DFT results

Q: What does PBEsol give for the band of the O-H stretch of weakly hydrogen-bonded OH bonded to Si (the lower in wavenumber of 2 such; one mode per cell) at the reacting site after the step O-Hf(C5H5)(OH)2* + H2O → O-Hf(OH)3* + CpH (earlier: HfCp(NMe2)3 binds at O-H and loses NMe2 as HNMe2, then H2O replaces the grafted group's NMe2 with OH, releasing HNMe2 (twice)) on α-cristobalite SiO2(101) surface with 4.9 single silanol groups per nm² (1.6 nm² cell) (remark: not checked against measurements; the product may have lower forms)?
A: The infrared band strength per cell for out-of-plane polarisation is 1.3 km/mol.

Task: estimate the PBEsol result for the band of the skeletal bend at Si bonded to B and three Si (mixed with the torsion of BH2 bonded to B; motion of the slab's own bonds; one mode per cell) at the reacting site after the step Si-H* + B2H6 → Si-B2H5* + H2 on H-terminated Si(100)-(2×1) (one H per dimer atom) (1.2 nm² cell) (remark: not checked against measurements; the product may have lower forms; rough, from few k-points).
Answer: infrared intensity per cell, sum of the two in-plane polarizations 20 km/mol